DFT results

Formula	Symmetry	Functional	Remark	Result
Zn<sub>3</sub>Mo<sub>2</sub>O<sub>9</sub> (001) (P2<sub>1</sub>/m)/SrWO<sub>4</sub> (112) (I4<sub>1</sub>/a) stack	-	r2SCAN+rVV10 with HSE06 band edges	-	valence band step from SrWO<sub>4</sub> to Zn<sub>3</sub>Mo<sub>2</sub>O<sub>9</sub> 1.04 eV; conduction band step from SrWO<sub>4</sub> to Zn<sub>3</sub>Mo<sub>2</sub>O<sub>9</sub> -0.502 eV
Ta (110) (Im-3m)/NaAlF<sub>4</sub> (010) (Cmcm)	-	r2SCAN+rVV10	-	minimum interfacial distance 2.82 Å; interface dipole (ID) 1.79 eV
InSe/Cu<sub>2</sub>WS<sub>4</sub> bilayer	-	r2SCAN+rVV10 with HSE06 band edges	this method failed a lab check: barrier for holes	valence band step from InSe to Cu<sub>2</sub>WS<sub>4</sub> 0.124 eV
SiO<sub>2</sub> (001) (P4<sub>3</sub>2<sub>1</sub>2)/Cu<sub>3</sub>NbS<sub>4</sub> (100) (P-43m)	-	r2SCAN+rVV10	-	work of separation W<sub>sep</sub> 0.888 J/m^2; minimum interfacial distance 1.80 Å
Fm-3m Al(110) on R3m RbIO3(11-20)	-	r2SCAN+rVV10	-	minimum interfacial distance 1.78 Å; interface dipole (ID) 0.116 eV
TiAl<sub>3</sub> (101) (I4/mmm)/CdS (10-10) (P6<sub>3</sub>mc), lattice match 2	-	r2SCAN+rVV10	this method failed a lab check: work of separation	work of separation W<sub>sep</sub> 1.47 J/m^2
NaTlO<sub>2</sub> (10-14) (R-3m)/GaAs (110) (F-43m)	-	r2SCAN+rVV10	-	work of separation W<sub>sep</sub> 0.717 J/m^2; minimum interfacial distance 1.80 Å; interface dipole (ID) -1.34 eV
Ta<sub>2</sub>C (0001) (P-3m1) on top of B<sub>6</sub>P (0001) (R-3m), lattice match 2	-	r2SCAN+rVV10 with HSE06 band edges	this method failed a lab check: a barrier's change between two metals on one substrate	E<sub>c</sub> − E<sub>F</sub> at the interface 1.34 eV; E<sub>F</sub> − E<sub>v</sub> at the interface 1.86 eV
TaRuSb (110) (F-43m)/CuInS<sub>2</sub> (110) (I-42d) stack	-	r2SCAN+rVV10 with HSE06 band edges	-	valence band step from CuInS<sub>2</sub> to TaRuSb 0.235 eV; conduction band step from CuInS<sub>2</sub> to TaRuSb 0.294 eV
Cmcm ScGe2(010) on Pnma CuSbS2(001)	-	r2SCAN+rVV10	-	minimum interfacial distance 2.42 Å; interface dipole (ID) -1.61 eV
In (110) (I4/mmm)/V<sub>2</sub>B<sub>3</sub> (010) (Cmcm)	-	r2SCAN+rVV10	-	work of separation W<sub>sep</sub> 3.19 J/m^2; minimum interfacial distance 2.70 Å; contact potential V<sub>c</sub> -0.0277 eV
a-Al<sub>2</sub>O<sub>3</sub> with a HfSr metal gate	-	r2SCAN with HSE06 band edges	a learned potential made the glass; doubtful	E<sub>F</sub> − E<sub>v</sub> at the interface 5.10 eV
Mo<sub>0.5</sub>W<sub>0.5</sub>S<sub>2</sub>/WSeS bilayer	-	r2SCAN+rVV10 with HSE06 band edges	this method failed a lab check: barrier for holes	valence band step from Mo<sub>0.5</sub>W<sub>0.5</sub>S<sub>2</sub> to WSeS 0.143 eV
P42/mnm IrO2(110) on P6/mmm TaB2(10-12)	-	r2SCAN+rVV10	-	work of separation W<sub>sep</sub> 4.71 J/m^2; minimum interfacial distance 2.05 Å; contact potential V<sub>c</sub> 1.86 eV
β-Al0.25In0.25Ga1.5O3/β-Al1.5In0.25Ga0.25O3 on β-Ga2O3(−201)	-	a dielectric-dependent hybrid + spin-orbit coupling	this method failed a lab check: barrier for holes	valence band step from β-Al<sub>1.5</sub>In<sub>0.25</sub>Ga<sub>0.25</sub>O<sub>3</sub> to β-Al<sub>0.25</sub>In<sub>0.25</sub>Ga<sub>1.5</sub>O<sub>3</sub> 0.313 eV
BeO (0001)A (P6<sub>3</sub>mc)/MoS<sub>2</sub> (0001) (P6<sub>3</sub>/mmc)	-	r2SCAN+rVV10	-	minimum interfacial distance 2.97 Å; interface dipole (ID) 0.0731 eV
Sc<sub>2</sub>C (01-11) (P-3m1) on top of MnTe (10-10) (P6<sub>3</sub>/mmc)	-	r2SCAN+rVV10 with HSE06 band edges	this method failed a lab check: a barrier's change between two metals on one substrate	E<sub>c</sub> − E<sub>F</sub> at the interface 0.290 eV; E<sub>F</sub> − E<sub>v</sub> at the interface 0.775 eV
Im-3m Fe(110) on P63mc CdSe(11-20)	-	r2SCAN+rVV10	-	minimum interfacial distance 2.39 Å; interface dipole (ID) 0.526 eV
Sr<sub>2</sub>TiO<sub>4</sub> (001) (K2NiF4 structure)–Cu (001) interface	-	r2SCAN+rVV10	-	interfacial separation 2.42 Å
CaZn<sub>2</sub>As<sub>2</sub> (0001) (P-3m1)/MoTe<sub>2</sub> (0001) (P6<sub>3</sub>/mmc)	-	r2SCAN+rVV10	-	work of separation W<sub>sep</sub> 0.381 J/m^2; minimum interfacial distance 3.26 Å; interface dipole (ID) 0.284 eV
Zr<sub>4</sub>MoZn<sub>3</sub>	P4/mmm, No. 123	r2SCAN+rVV10	-	interfacial adhesion work with MgO(001) computed using r2SCAN+rVV10 0.62 J/m^2; r2SCAN+rVV10 wetting ratio with MgO(001) 0.17
TaP (101) (I4<sub>1</sub>md)/SnF<sub>3</sub> (100) (Fm-3m)	-	r2SCAN+rVV10	-	minimum interfacial distance 1.96 Å; interface dipole (ID) -0.826 eV
ML Bi<sub>2</sub>Te<sub>3</sub> contacted by Pt (111)	-	r2SCAN+rVV10 with HSE06 band edges	this method failed a lab check: a barrier's change between two contacts, against spectra	E<sub>F</sub> − E<sub>v</sub> at the interface 1.12 eV
YPtSb (110) (F-43m)/CdF<sub>2</sub> (110) (Fm-3m) stack	-	r2SCAN+rVV10 with HSE06 band edges	-	valence band step from CdF<sub>2</sub> to YPtSb 5.26 eV; conduction band step from CdF<sub>2</sub> to YPtSb 0.676 eV
a-ZrO<sub>2</sub> with a Pd<sub>3</sub>Au metal gate	-	r2SCAN with HSE06 band edges	a learned potential made the glass; doubtful	E<sub>F</sub> − E<sub>v</sub> at the interface 2.93 eV
Sr<sub>3</sub>SiO (010) (Pnma)/GaF<sub>3</sub> (01-12) (R-3c), lattice match 2	-	r2SCAN+rVV10	-	work of separation W<sub>sep</sub> 2.47 J/m^2; minimum interfacial distance 1.87 Å; interface dipole (ID) -4.48 eV
ScAlN<sub>2</sub> (010) (Pmc2<sub>1</sub>) [wurtzite (10-10)]/MgSiN<sub>2</sub> (100) (Pna2<sub>1</sub>)	-	r2SCAN+rVV10	-	work of separation W<sub>sep</sub> 3.99 J/m^2; minimum interfacial distance 1.82 Å; interface dipole (ID) -1.98 eV
P-3m1 Ba3MgNb2O9(11-20) on Fm-3m ZrO2(110)	-	r2SCAN+rVV10 with HSE06 band edges	-	valence band step from ZrO<sub>2</sub> to Ba<sub>3</sub>MgNb<sub>2</sub>O<sub>9</sub> -0.162 eV; conduction band step from ZrO<sub>2</sub> to Ba<sub>3</sub>MgNb<sub>2</sub>O<sub>9</sub> -0.899 eV
Pt<sub>2</sub>Si (112) (I4/mmm)/Cu<sub>2</sub>HgGeS<sub>4</sub> (001) (I-42m)	-	r2SCAN+rVV10	-	minimum interfacial distance 2.55 Å; interface dipole (ID) 0.687 eV
Zr<sub>5</sub>Ge<sub>3</sub>/Ge (110) metal-semiconductor junction	-	DFT-r2SCAN	-	areal energy density of the interface 0.721 J/m^2
NiS (02-21) (R3m)/AgAlTe<sub>2</sub> (101) (I-42d)	-	r2SCAN+rVV10	-	minimum interfacial distance 2.29 Å; interface dipole (ID) 0.297 eV
Ba<sub>3</sub>W<sub>2</sub>O<sub>9</sub> (01-12) (R-3c)/Cs<sub>2</sub>PbCl<sub>6</sub> (110) (Fm-3m) stack	-	r2SCAN+rVV10 with HSE06 band edges	-	valence band step from Cs<sub>2</sub>PbCl<sub>6</sub> to Ba<sub>3</sub>W<sub>2</sub>O<sub>9</sub> 1.28 eV; conduction band step from Cs<sub>2</sub>PbCl<sub>6</sub> to Ba<sub>3</sub>W<sub>2</sub>O<sub>9</sub> 3.78 eV